Calculated properties

SevenNet-l3i5 (machine-learned potential) predicts that the scandium gallium aluminum oxide ScGa$_{2}$AlO$_{6}$ (R3) has an average volume per atom of 10.1 Å3/atom.

rSCAN gives Ni$_{3}$Sn$_{4}$ intermetallic (C2/m) an electronic density of states near the Fermi level (within about 0.2 eV) of 0.370 states/eV per atom.

GGA-PBE predicts that Sc$_{2}$Co$_{3}$Pd$_{3}$ intermetallic (P6$_{3}$/mmc) has a calculated lowest unoccupied minus highest occupied band energy on the Brillouin-zone sampling grid (can exceed the band gap, 0 if smaller than 0.1 eV) of 0.00 eV.

GGA-PBE predicts that Co2Si (P63/mmc) has an electronic density of states near the Fermi level (within about 0.2 eV) of 0.852 states/eV per atom.

GGA-PBEsol gives CGeOSr (P3m1) an average volume per atom of 18.6 Å3/atom.

r²SCAN predicts that C40 Ge$_{2}$Ta has an electronic density of states near the Fermi level (within about 0.2 eV) of 0.341 states/eV per atom.

GGA-PBE gives PbTiSb2 (R3m) (uniaxial strain ε = -3.6% along [0001]) an average volume per atom of 36.2 Å3/atom.

AM05 predicts that Ca2SnTiO6 (P4/mmm) has a calculated band gap E$_{g}$ of 1.74 eV.